Calculated properties

* amorphous multicomponent oxide with In, Ga and Zn cations in a mole ratio of 1:4:1, O atom (bonded to 2 Ga; 2.99 Å from the defect) at an O vacancy holding one H (charge -1; as H on metal; the missing O was bonded to 2 Ga and 1 Zn; nearest metals Ga at 1.3 Å, Ga at 1.7 Å, Zn at 2.1 Å, Ga at 3.0 Å and Ga at 3.5 Å): r2SCAN meta-GGA (remark: such values missed their lab check; a learned potential made the glass; metals trap two of the electrons, and in HSE06 such forms are almost never as stable as charge +1) quadrupole coupling C_Q of ¹⁷O -5.02 MHz, field-gradient asymmetry η 0.82
* a-InGaO (In:Ga = 1:5), O atom (bonded to 3 Ga; 2.44 Å from the defect) at an O vacancy holding two H (charge +2; as one H on metal and a hydroxyl; the missing O was bonded to 3 Ga; nearest metals Ga at 1.9 Å, Ga at 2.2 Å, Ga at 2.3 Å, In at 3.5 Å and Ga at 3.7 Å): LAK on r²SCAN geometries (remark: such values missed their lab check; a learned potential made the glass) quadrupole coupling C_Q of ¹⁷O 4.36 MHz
* a-GaZnO (Ga:Zn = 2:1), O atom (bonded to 3 Ga at 1.82 to 2.03 Å), no defects, quench #3: r2SCAN meta-GGA (remark: such values missed their lab check; a learned potential made the glass; the sign means little, as η is near 1) quadrupole coupling C_Q of ¹⁷O 3.75 MHz, field-gradient asymmetry η 0.96